First-principles data

Ti$_2$TaB$_6$ in R$\bar{3}$m, rhombohedral | r2SCAN | bulk modulus: 281 GPa
LuAP perovskite, H$_{\mathrm{i}}$ defect | SCAN | change of the cell's net moment with one H atom added: 1 μB
SrSnTe$_2$ in P4/mmm, tetragonal | r2SCAN | net magnetic moment: 0.00 μB per atom
Zr3TeSe in I4mm | r2SCAN+rVV10 | volume: 23.4 Å³ per atom